First-principles data

Compound  Space group  Functional  Result
Y2ScTe4  C2/m  r²SCAN  formation energy -1.59 eV/atom
Sr3MgNb2O9  P-3m1  r²SCAN  volume 12.8 Å³/atom
AgGaTeSe  Cc, #9  r²SCAN+rVV10  density 5.86 g/cm³; energy above competing phases 12 meV/atom; cohesive energy 3.25 eV/atom
Li3FeV4O12  P1  r²SCAN+U  density 3.31 g/cm³; energy above competing phases 50 meV/atom
greenockite (cadmium sulphide)  -  r²SCAN  lattice thermal conductivity in its best direction at 300 K by the Boltzmann equation in r2SCAN 14.08 W/(m K)
Ir-Au compound Ir3Au  R-3m, #166  r²SCAN  density 21.46 g/cm³; energy above competing phases 175 meV/atom; cohesive energy 6.02 eV/atom; states at Fermi level 0.87 per eV per atom
nickel manganese silicide Ni2MnSi  Fm-3m, #225  r²SCAN  density 7.33 g/cm³; energy above competing phases 74 meV/atom; cohesive energy 4.74 eV/atom; states at Fermi level 0.50 per eV per atom
indium zirconium nitride InZr4N3  P6_3/mmc, #194  r²SCAN  density 7.36 g/cm³; energy above competing phases -3 meV/atom; cohesive energy 6.52 eV/atom; states at Fermi level 0.25 per eV per atom